[r2SCAN+rVV10] C12H34B12N4 (P-1): me* (8° from [11−1]) = 8.5 m_e, me* (15° from [1−11]) = 18 m_e, me* (21° from [011]) = 32 m_e
[r²SCAN] Na3MnOS3 (Cmc2_1): electron effective mass along [010] = 1.6 m_e, effective electron mass in the a direction = 1.9 m_e, electron m* (∥ c) = 2.4 m_e
[r²SCAN] Ag3Sc3ZrSe8 (R-3m): effective mass of conduction electrons within the a–b plane = 0.90 m_e, electron m* (∥ c) = 1.3 m_e
[r²SCAN] rubidium lithium oxide (RbLiO) (Pnma): electron m* (∥ c) = 0.37 m_e, electron effective mass along [010] = 0.47 m_e, effective electron mass in the a direction = 0.48 m_e